DFT results

We ran r²SCAN+rVV10 on the reaction O-H* + Co(iPr-amd)2 → O-Co(iPr-amd)* + HiPr-amd (first ligand exchange; iPr-amd = N,N'-diisopropylacetamidinato) on α-cristobalite SiO$_2$(101) with single silanols (one OH per surface Si) at 4.9 per nm² (1.63 nm² simulation cell) (remark: this method missed its lab check on barriers; a spin crossing wasn't calculated; its electronic state is in doubt) and found that its activation barrier (from the adsorbed state) is 0.24 eV.